Simulation summary

1. amorphous ZrO2 network, reaction Zr-O + H2O → Zr-OH + H-O of one molecule with one Zr-O bond, in the reaction product formed at one typical 2.05 Å bond, where the attacked Zr had 6 O ligands and the departing O bound 3 Zr at 99° and 125° to that bond: r2SCAN+rVV10 (remark: a learned potential made the glass; other bonds change too; the attacked bond doesn't fully break) r(Zr_attacked–O_leaving) 2.33 Å, distance of the molecule's oxygen atom from the attacked zirconium atom 2.24 Å, separation of the migrating hydrogen from the molecule-derived oxygen 4.35 Å, distance between the leaving O and the transferred H 0.98 Å